Computed values

Task: estimate the r²SCAN result for NaYbP2S6 (P-1, #2).
Answer: shear modulus 14.4 GPa, Young's modulus 36.6 GPa, Poisson ratio 0.27, density 3.31 g/cm³, hydrostatic bulk modulus 25.8 GPa and universal anisotropy index 0.54